Relaxed structures from a DFT study of the gas-phase protolysis Hf(N(CH3)2)3Cp + CH3OH → Hf(N(CH3)2)3(CH3O) + CpH

They can include metastable forms and fragments. Learned potentials proposed many of the starting structures.

A free molecule (7 C, 21 H, 1 Hf, 3 N and 1 O atoms, singlet), relaxed in ωB97X-D3(BJ):
33
pbc="F F F"
Hf -0.151 -0.052 0.225
C -1.051 -0.9 -2.712
H -2.091 -1.2 -2.953
H -0.388 -1.402 -3.445
H -0.966 0.187 -2.873
N -0.693 -1.232 -1.351
C -0.8 -2.649 -1.061
H -1.828 -3.034 -1.214
H -0.119 -3.255 -1.69
H -0.531 -2.852 -0.007
C 2.806 -1.193 -0.098
H 2.358 -1.64 -0.999
H 3.197 -2.017 0.534
H 3.678 -0.588 -0.42
N 1.827 -0.393 0.603
C 2.345 0.214 1.814
H 1.558 0.805 2.321
H 3.184 0.908 1.606
H 2.705 -0.539 2.543
C 0.639 2.924 -0.617
H 0.519 3.785 0.072
H 1.655 2.522 -0.482
H 0.567 3.321 -1.65
N -0.343 1.893 -0.368
C -1.71 2.355 -0.511
H -1.925 2.71 -1.539
H -1.951 3.182 0.187
H -2.423 1.536 -0.299
C -2.036 -0.686 2.908
H -2.759 0.132 3.082
H -1.42 -0.793 3.82
H -2.61 -1.622 2.776
O -1.242 -0.425 1.797

The reactants' complex (12 C, 27 H, 1 Hf, 3 N and 1 O atoms, singlet), relaxed in ωB97X-D3(BJ):
44
pbc="F F F"
Hf -0.519 -0.162 0.144
C 1.965 -1.917 0.474
H 2.007 -2.849 1.072
H 1.564 -2.176 -0.517
H 3.01 -1.57 0.339
N 1.145 -0.903 1.119
C 1.652 -0.617 2.446
H 1.09 0.195 2.923
H 2.714 -0.302 2.416
H 1.599 -1.508 3.105
C 1.282 0.766 -2.062
H 1.829 -0.011 -1.505
H 1.054 0.357 -3.067
H 1.976 1.618 -2.201
N 0.07 1.161 -1.354
C -0.649 2.18 -2.094
H -0.927 1.826 -3.107
H -1.576 2.465 -1.578
H -0.042 3.098 -2.228
C -1.21 -3.05 -0.406
H -0.636 -3.856 -0.907
H -2.278 -3.352 -0.414
H -0.879 -3.025 0.647
N -0.996 -1.765 -1.038
C -1.429 -1.743 -2.417
H -2.51 -1.973 -2.52
H -0.881 -2.487 -3.03
H -1.254 -0.75 -2.859
C -2.816 0.817 0.476
H -3.425 0.978 -0.414
C -1.927 1.751 1.067
H -1.723 2.765 0.723
C -1.322 1.135 2.187
H -0.574 1.602 2.826
C -1.832 -0.186 2.291
H -1.551 -0.924 3.044
C -2.761 -0.38 1.236
H -3.322 -1.293 1.033
C 2.688 2.356 0.802
H 3.132 2.6 1.78
H 2.896 1.293 0.585
H 3.186 2.978 0.035
O 1.298 2.614 0.876
H 0.884 2.247 0.069
